Fe3CoNi8 [Pmmm] was studied in r2SCAN meta-GGA, where its volume per atom equals 11 Å^3/atom.